First-principles data

| Crystal | Symmetry | Theory | Remark | Lowest zone-centre optic mode frequency (negative when imaginary) [1/cm] |
|---|---|---|---|---|
| CrMnCoSi | F-43m | r2SCAN meta-GGA | doubtful | 183.9 |
| Hf2ZrRhAu2Al3 | Amm2 | MACE-MPA-0 (machine-learned potential) | - | 83.88 |
| Sc8RuCu2 | C2/m | PET-OMAD-S (machine-learned potential) | - | 76.59 |
| MnAuAg | I4mm | DFT (PBEsol) | - | 133.2 |
| Sc2SbSe | R-3m | DFT (PBEsol) | - | 143.6 |
| Y4CSn2 | I4/mmm | DFT (PBEsol) | - | 84.29 |
| Sr3Ir2Ga4 | C2/m | r2SCAN meta-GGA | - | 46.64 |
| Mg2Ta2O7 | P-1 | MACE-MPA-0 (machine-learned potential) | - | 108.7 |